Calculated properties

[LDA] wurtzite AlN with Sc on 33.3% of the cation sites, (0001) film at +3% biaxial strain, one quasi-random Al32Sc16N48 cell (remark: not checked against measurements): longitudinal sound speed along c at open circuit = 8.08 km/s
[LDA] wurtzite Al0.67Sc0.33N with Ge on 18.8% of the cation sites and compensating vacancies on 6.25% of the cation sites, stress-free, one quasi-random Al20Sc16Ge9N48 cell: longitudinal sound speed along c at open circuit = 7.75 km/s
[r2SCAN+rVV10] wurtzite ZnO alloyed with Be at 25% of the cation sites, (0001) film, +3% biaxial strain, one Zn36Be12O48 SQS (remark: not checked against measurements): longitudinal sound speed along c at open circuit = 6.65 km/s
[r²SCAN] wurtzite GaN co-doped with Mg (8.33% of cation sites) and Nb (4.17% of cation sites), σ = 0, single SQS configuration, Ga42Mg4Nb2N48 (remark: not checked against measurements): longitudinal sound speed along c at open circuit = 7.86 km/s